{"formula": "Be₂ZnSe₃", "sg": "Cc, no. 9", "case": "T = 600 K", "xc": "DFT-r2SCAN", "a-axis lattice thermal conductivity [W/m·K]": 9.0, "b-direction phonon thermal conductivity k_ph [W/m·K]": 7.9, "κ_lat (c axis) [W/m·K]": 9.2}
{"formula": "CuAgSb₂Se₄", "sg": "C2, no. 5", "case": "T = 300 K", "xc": "r2SCAN+rVV10", "κ_lat [W/m·K]": 0.71, "isotopically pure lattice thermal conductivity [W/m·K]": 0.71, "lattice contribution to the thermal conductivity with 100 nm grains [W/m·K]": 0.62, "thermal diffusivity of the lattice [mm²/s]": 0.43, "volumetric specific heat at constant volume [MJ/(m³ K)]": 1.64, "anharmonic phonon linewidth as a percentage of phonon frequency (weighted by heat capacity)": 6.6}